Computed values

We ran PBEsol on GaBiO3 (#161) and found that its single-crystal elastic constant C33 is 177.8 GPa, its single-crystal elastic constant C44 is 44.69 GPa, its Voigt-Reuss-Hill Poisson ratio ν_VRH is 0.325, its polycrystalline longitudinal elastic wave velocity v_l is 4.577 km/s, its transverse wave speed c_T in a polycrystalline solid is 2.330 km/s and its elastic-constant Debye temperature T_D is 339.1 K.